At the DFT (r2SCAN) level, Pd₄PtBi in C2/m shows an interband ε_2 at 0.5 eV of 109, an interband ε_2 at 0.75 eV of 73, an interband ε_2 at 1 eV of 57, an interband ε_2 at 1.25 eV of 45, an interband ε_2 at 1.5 eV of 33 and an interband ε_2 at 2 eV of 24. At the r²SCAN+rVV10 level, C₇H₁₄ClN₁₀O₆Sm in P-1 shows a cell volume per atom of 9.5 Å³/atom.